First-principles data

tetragonal Rh2VMn (P4/mmm) / LDA (remark: not the ground state; doubtful: it includes the strain energy of another functional's geometry) / E_form: -0.1 eV/atom
monoclinic BaTeH6 (C2) / PBEsol (remark: doubtful) / mean distance between the H site and its first-shell neighbors: 2.003 angstrom